Simulation summary

* Al$_{16}$Pd$_7$Ti$_6$ (331) surface (space group Fm$\bar{3}$m, no. 225): r²SCAN surface energy γ 1.72 J m⁻²
* ReTaTi$_4$ (space group P4/mmm, no. 123): PBEsol+DMFT at 600 K with a fixed double counting, paramagnetic band gap of the paramagnetic state from DMFT 0.0 eV, effective mass enhancement from dynamical mean-field theory 1.20, DMFT Sommerfeld coefficient C$_{el}$/T per formula unit 29.3 mJ/(mol K²), instantaneous local moment from dynamical mean-field theory 1.664 μ_B, long-time μ$_{loc}$ (DMFT) 0.30 μ_B
* AlB2 (space group P6/mmm): r²SCAN volume per atom 8.5 A^3/atom
* Co$_2$ScSi$_2$ (001) surface (space group I4/mmm, no. 139), ISPIN = 1: r²SCAN WF 3.26 eV
* Al$_8$CaFe$_4$ (110) surface (space group I4/mmm, no. 139): r²SCAN surface energy γ 1.74 J m⁻²
* YAu (space group Cmcm): r²SCAN shear modulus G 17.7 GPa, tensile modulus 49.9 GPa
* aluminum arsenate (301) surface (space group I$\bar{4}$, no. 82): r²SCAN (remark: may be polar) surface energy γ 1.26 J m⁻²
* potassium dititanate (001) surface (space group C2/m, no. 12): r²SCAN surface energy γ 0.37 J m⁻²
* Sr(OH)F (space group P21/m): r²SCAN volume per atom 13.7 A^3/atom
* Ga$_4$NiRu$_3$ (112) surface (space group Pmmm, no. 47), ISPIN = 1: r²SCAN WF 4.77 eV
* Co3Ga2Ge (space group Cmmm): r2SCAN+DMFT at 600 K with a fixed double counting, paramagnetic band gap of the paramagnetic state from DMFT 0.0 eV, instantaneous local moment from dynamical mean-field theory 1.377 μ_B, long-time μ$_{loc}$ (DMFT) 0.31 μ_B
* As$_3$CaNaO$_9$ (space group P$\bar{1}$, no. 2): r2SCAN+rVV10 volumetric mass density 3.75 g cm⁻³, decomposition energy ΔE$_d$ (compound minus competing phases) 74 meV per atom, E$_{coh}$ per atom 4.54 eV atom⁻¹
* H$_7$LaMg$_2$ (space group P4$_1$2$_1$2, no. 92): r²SCAN shear modulus G 48 GPa, tensile modulus 116 GPa
* B$_2$Mn$_6$Si (space group Immm, no. 71): r2SCAN+DMFT at 600 K with a fixed double counting minimum of the magnetic-ion character at the VBM and at the CBM (DMFT, 0 if gapless or if the gap is set by a wide band) 0.00 %
* phosphorus (space group P6$_3$/mmc, no. 194): diffusion Monte Carlo on cohesion (with LDA's fixed nodes, against r2SCAN) DMC correction to the cohesive energy -0.10 eV atom⁻¹
* Cd$_4$Se$_5$Zn (530) surface (space group Cmc2$_1$, no. 36): r2SCAN+rVV10 surface energy γ 0.45 J m⁻²